{"compound": "monolayer of In2SSe2 adopting the α-In2Se3 structure, layer sequence Se–In–Se–In–S from top to bottom", "system": "ref. polar phase with the 4-coordinated metal on the bottom, AbCaB stacking with both metals 6-coordinated and the central anion centred, polar-phase lattice constant", "method": "GGA-PBEsol", "remark": "not checked against measurements", "energy difference ΔE with respect to the polar phase [meV per 5-atom cell]": 7.21}
{"compound": "an α-In2Se3-type monolayer of Al2S2Se (S-Al-Se-Al-S from the bottom)", "system": "in a form with sixfold metals and the middle anion off-centre, on the polar form's lattice", "method": "GGA-PBEsol", "remark": "not checked against measurements", "energy difference ΔE with respect to the polar phase [meV per 5-atom cell]": -77.29}